Computed values

Calculations on the gas-phase dissociation Se(OMe)⁻ → Se + OCH3⁻ with ωB97M-V//ωB97X-D3(BJ) (remark: not checked against measurements) yield a D(0 K) of 2.68 eV.
With ωB97M-V//ωB97X-D3(BJ), we obtain for the fragmentation of gaseous SiF$_{3}$O⁺ to SiOF$_{2}$⁺ and a neutral F atom (remark: not checked against measurements) a D(0 K) of 3.10 eV.
With ωB97M-V//ωB97X-D3(BJ), we obtain for the gas-phase dissociation VCl3(SH)⁻ → VCl3 + SH⁻ (remark: not checked against measurements; unsure, as CCSD(T) disagrees) a D(0 K) of 3.69 eV.
With ωB97M-V//ωB97X-D3(BJ), we obtain for the gas-phase dissociation WMe3⁻ → WMe2 + CH3⁻ (remark: not checked against measurements; spin-contaminated) a D(0 K) of 3.21 eV.
Calculations on the gas-phase dissociation HfF4(NMe3)⁺ (in loosely held pieces) → HfF3(NMe3) + F⁺ with ωB97M-V//ωB97X-D3(BJ) (remark: not checked against measurements) yield a D(0 K) of 15.76 eV.
Calculations on the gas-phase dissociation GaHI⁻ → GaI⁻ + H with ωB97M-V//ωB97X-D3(BJ) (remark: not checked against measurements) yield a D(0 K) of 2.76 eV.
With ωB97M-V//ωB97X-D3(BJ), we obtain for the gas-phase dissociation MnOCl⁻ → MnCl + O⁻ (remark: not checked against measurements) a D(0 K) of 5.17 eV.
With ωB97M-V//ωB97X-D3(BJ), we obtain for the gas-phase unimolecular decomposition of the TaHF$_{2}$ cation to TaF$_{2}$ + H⁺ (remark: not checked against measurements; a ground state's spin is unsure) a D(0 K) of 8.58 eV.
Calculations on the gas-phase dissociation NSi2H6⁺ (rearranged) → SiH3N⁺ (rearranged) + SiH3 (parent molecule: disilylaminyl radical) with ωB97M-V//ωB97X-D3(BJ) (remark: not checked against measurements) yield a D(0 K) of 5.30 eV.
With ωB97M-V//ωB97X-D3(BJ), we obtain for the gas-phase dissociation Ta(NtBu)(NEtMe)2⁻ → Ta(NtBu)(NEtMe) + NEtMe⁻ (remark: not checked against measurements) a D(0 K) of 3.89 eV.
With ωB97M-V//ωB97X-D3(BJ), we obtain for the gas-phase dissociation AlMe2(OSiMe3)⁻ → AlMe(OSiMe3) + CH3⁻ (remark: not checked against measurements; the ion is at best metastable) a D(0 K) of 3.48 eV.
Calculations on the gas-phase dissociation GeMeCl⁻ → GeMe + Cl⁻ with ωB97M-V//ωB97X-D3(BJ) (remark: not checked against measurements) yield a D(0 K) of 1.55 eV.
Calculations on the reaction SiF(NH$_{2}$)$_{2}$⁺(g) → SiF(NH$_{2}$)⁺(g) + NH$_{2}$(g) with ωB97M-V//ωB97X-D3(BJ) (remark: not checked against measurements) yield a D(0 K) of 5.50 eV.
Calculations on the gas-phase dissociation ZnH(NH2)⁻ → ZnH + NH2⁻ with ωB97M-V//ωB97X-D3(BJ) (remark: not checked against measurements; more diffuse functions might bind the anion more; the ion is at best metastable) yield a D(0 K) of 2.53 eV.
With ωB97M-V//ωB97X-D3(BJ), we obtain for the gas-phase dissociation SnMeBr3⁺ → SnBr3 + CH3⁺ (remark: not checked against measurements) a D(0 K) of 2.68 eV.
Calculations on the gas-phase dissociation Hf(OMe)⁺ → Hf + OCH3⁺ (rearranged) with ωB97M-V//ωB97X-D3(BJ) (remark: not checked against measurements; an atom's spin-orbit lowering may be too small) yield a D(0 K) of 6.21 eV.
With ωB97M-V//ωB97X-D3(BJ), we obtain for the gas-phase dissociation ZrCpF⁻ → ZrF⁻ + Cp (remark: not checked against measurements; a ground state's spin is unsure) a D(0 K) of 4.25 eV.
Calculations on the gas-phase dissociation SnHEt⁻ → SnH + C2H5⁻ with ωB97M-V//ωB97X-D3(BJ) (remark: not checked against measurements) yield a D(0 K) of 3.30 eV.
With ωB97M-V//ωB97X-D3(BJ), we obtain for the gas-phase dissociation SbMe2⁺ → SbMe + CH3⁺ (remark: not checked against measurements) a D(0 K) of 4.55 eV.
Calculations on the splitting of a free, rearranged Al(CF$_{3}$)Cl⁺ ion into neutral Al(CF$_{3}$) and a singly charged chlorine cation with ωB97M-V//ωB97X-D3(BJ) (remark: not checked against measurements) yield a D(0 K) of 9.91 eV.
Calculations on the gas-phase dissociation GeMe3(NCO)⁺ → GeMe2(NCO) + CH3⁺ with ωB97M-V//ωB97X-D3(BJ) (remark: not checked against measurements) yield a D(0 K) of 3.67 eV.
With ωB97M-V//ωB97X-D3(BJ), we obtain for the gas-phase dissociation Zn(NHMe)⁻ → Zn + NHMe⁻ (remark: not checked against measurements) a D(0 K) of 1.49 eV.
Calculations on the dissociation of isolated NbBr⁻ to the Nb⁻ + Br limit with ωB97M-V//ωB97X-D3(BJ) (remark: not checked against measurements; includes a large, rough spin-orbit shift; a ground state's spin is unsure; an atom's spin-orbit lowering may be too small) yield a D(0 K) of 4.24 eV.
With ωB97M-V//ωB97X-D3(BJ), we obtain for the gas-phase dissociation Zr(NMe2)(OH)2⁻ → Zr(NMe2)(OH) + OH⁻ (remark: not checked against measurements; a ground state's spin is unsure; spin-contaminated; more diffuse functions might bind the anion more) a D(0 K) of 4.16 eV.